When Cr_Ge in rutile germanium dioxide (charge -1, spin 3/2, about D2h symmetry, nucleus: O with 3 Ge at 1.87 to 1.92 Å, 3.94 Å from the atom with the most spin, mean of 8 alike) is calculated with PBEsol on HSE06 geometries, the Fermi contact hyperfine coupling a_iso of ¹⁷O is -0.66 MHz, the electron–nuclear dipolar coupling constant T for ¹⁷O (A∥ = A_iso + 2T) is -0.21 MHz, the nuclear quadrupole coupling constant of ¹⁷O is 7.78 MHz and the atomic spin population (Voronoi partitioning) is 0.002 electrons. When Re_Si in low quartz (silica) (charge +2, spin 1/2, about C2 symmetry, nucleus: O with 2 Si at 1.58 to 1.63 Å, 4.08 Å from the atom with the most spin, mean of 2 alike) is calculated with PBEsol on HSE06 geometries, the Fermi contact hyperfine coupling a_iso of ¹⁷O is -0.71 MHz, the electron–nuclear dipolar coupling constant T for ¹⁷O (A∥ = A_iso + 2T) is -0.88 MHz, the nuclear quadrupole coupling constant of ¹⁷O is -5.29 MHz and the atomic spin population (Voronoi partitioning) is 0.004 electrons. When Mg on Hf's site next to Si on Hf's site in HfO2 (Pca21) (charge -1, spin 1/2, about C1 symmetry, nucleus: O with 1 Mg at 2.03 Å and 2 Hf at 2.04 to 2.11 Å, 2.98 Å from the atom with the most spin) is calculated with r2SCAN on HSE06 geometries (remark: this charge is never the stable one; the electron may be partly the host's own; in a test radical the isotropic part was over 25% off the all-electron value), the Fermi contact hyperfine coupling a_iso of ¹⁷O is -6.21 MHz and the electron–nuclear dipolar coupling constant T for ¹⁷O (A∥ = A_iso + 2T) is -4.38 MHz. We ran HSE06 on Ti on In's site next to interstitial O in bixbyite In2O3 (Ia-3) (charge +2, spin 1/2, on the In site with 6 O at a mean 2.19 Å, about C1 symmetry, nucleus: O with 1 O at 1.31 Å, 1 Ti at 2.09 Å and 1 In at 2.29 Å, 1.31 Å from the atom with the most spin) and found that its Fermi contact hyperfine coupling a_iso of ¹⁷O is -37.7 MHz, its electron–nuclear dipolar coupling constant T for ¹⁷O (A∥ = A_iso + 2T) is -74.2 MHz, its nuclear quadrupole coupling constant of ¹⁷O is -13.7 MHz, its asymmetry parameter η is 0.67, its atomic spin population (Voronoi partitioning) is 0.416 electrons and its PAW-sphere s spin population of the atom is 0.007 electrons. We ran HSE06 on a nearest-neighbor N_O–Ag_Zn pair in zincite (zinc oxide) (charge +1, spin 1/2, about Cs symmetry, nucleus: O with 4 Zn at 1.93 to 2.03 Å, 4.8 Å from the atom with the most spin) (remark: this charge is never the stable one; the ground state is unsure) and found that its Fermi contact hyperfine coupling a_iso of ¹⁷O is 11.4 MHz, its electron–nuclear dipolar coupling constant T for ¹⁷O (A∥ = A_iso + 2T) is 4.30 MHz, its nuclear quadrupole coupling constant of ¹⁷O is -1.57 MHz, its asymmetry parameter η is 0.53, its atomic spin population (Voronoi partitioning) is -0.026 electrons and its PAW-sphere s spin population of the atom is -0.002 electrons. We ran PBEsol on HSE06 geometries on Mn on Zr's site in monoclinic ZrO2 (P21/c) (charge -2, spin 5/2, about C1 symmetry, nucleus: O with 2 Zr at 1.97 to 2.08 Å and 1 Mn at 2.09 Å, 2.09 Å from the atom with the most spin) and found that its Fermi contact hyperfine coupling a_iso of ¹⁷O is -7.96 MHz, its electron–nuclear dipolar coupling constant T for ¹⁷O (A∥ = A_iso + 2T) is -1.25 MHz, its nuclear quadrupole coupling constant of ¹⁷O is 0.07 MHz and its atomic spin population (Voronoi partitioning) is 0.064 electrons. When a nearest-neighbor Ti_Hf–La_Hf pair in HZO (No. 7) (polar orthorhombic phase, Hf and Zr in alternate (001) planes, charge 0, spin 1/2, about C1 symmetry, nucleus: O with 1 Hf at 2.13 Å, 1 Ti at 2.16 Å, 1 O at 2.23 Å and 1 Zr at 2.26 Å, with the most spin) is calculated with HSE06 (remark: a lower, rearranged state exists), the Fermi contact hyperfine coupling a_iso of ¹⁷O is -62.8 MHz, the electron–nuclear dipolar coupling constant T for ¹⁷O (A∥ = A_iso + 2T) is -97.7 MHz, the nuclear quadrupole coupling constant of ¹⁷O is -9.52 MHz, the asymmetry parameter η is 0.05, the atomic spin population (Voronoi partitioning) is 0.622 electrons and the PAW-sphere s spin population of the atom is 0.012 electrons. We ran r2SCAN on HSE06 geometries on Hf on Al's site next to Zr on Al's site in alpha-Al2O3 (R-3c) (charge -1, spin 1/2, about C1 symmetry, nucleus: O with 2 Al at 1.74 to 1.82 Å, 1 Hf at 2.09 Å and 1 Zr at 2.11 Å, 2.11 Å from the atom with the most spin) (remark: in a test radical the isotropic part was over 25% off the all-electron value) and found that its Fermi contact hyperfine coupling a_iso of ¹⁷O is -2.68 MHz and its electron–nuclear dipolar coupling constant T for ¹⁷O (A∥ = A_iso + 2T) is -3.81 MHz. We ran PBEsol on HSE06 geometries on a nearest-neighbor Ti_Mg–Ga_Mg pair in periclase (magnesium oxide) (charge 0, spin 1/2, about C2v symmetry, nucleus: O with 5 Mg at 2.01 to 2.16 Å and 1 Ga at 2.24 Å, 3.5 Å from the atom with the most spin, mean of 2 alike) (remark: this charge is never the stable one) and found that its Fermi contact hyperfine coupling a_iso of ¹⁷O is 4.72 MHz, its electron–nuclear dipolar coupling constant T for ¹⁷O (A∥ = A_iso + 2T) is 0.83 MHz, its nuclear quadrupole coupling constant of ¹⁷O is 0.59 MHz and its atomic spin population (Voronoi partitioning) is 0.001 electrons. We ran PBEsol on HSE06 geometries on a nearest-neighbor Ti_Ga–Li_Ga pair in monoclinic gallium oxide (charge +1, spin 1, on the Ga site with 4 O at a mean 1.84 Å and the Ga site with 6 O at a mean 2.00 Å, about C1 symmetry, nucleus: O with 3 Ga at 1.85 to 2.01 Å, 2.48 Å from the atom with the most spin) and found that its Fermi contact hyperfine coupling a_iso of ¹⁷O is -13.6 MHz, its electron–nuclear dipolar coupling constant T for ¹⁷O (A∥ = A_iso + 2T) is -16.6 MHz, its nuclear quadrupole coupling constant of ¹⁷O is 2.06 MHz and its atomic spin population (Voronoi partitioning) is 0.206 electrons. When Zn on Ti's site in tetragonal SrTiO3 (I4/mcm) (charge -1, spin 1/2, about C1 symmetry, nucleus: O with 2 Ti at 1.89 to 2.08 Å and 3 Sr at 2.70 to 2.79 Å, 5.1 Å from the atom with the most spin) is calculated with PBEsol on HSE06 geometries (remark: this charge is never the stable one; some of the distortion may be the host's own), the Fermi contact hyperfine coupling a_iso of ¹⁷O is -4.48 MHz, the electron–nuclear dipolar coupling constant T for ¹⁷O (A∥ = A_iso + 2T) is -9.33 MHz and the atomic spin population (Voronoi partitioning) is 0.060 electrons. We ran PBEsol on HSE06 geometries on Ir_Ti in rutile titanium dioxide (No. 136) (charge 0, spin 1/2, about C2h symmetry, nucleus: O with 1 Ir at 1.96 Å and 2 Ti at 1.97 to 1.98 Å, 1.96 Å from the atom with the most spin, mean of 2 alike) and found that its Fermi contact hyperfine coupling a_iso of ¹⁷O is -0.91 MHz, its electron–nuclear dipolar coupling constant T for ¹⁷O (A∥ = A_iso + 2T) is -12.0 MHz, its nuclear quadrupole coupling constant of ¹⁷O is -4.07 MHz and its atomic spin population (Voronoi partitioning) is 0.082 electrons.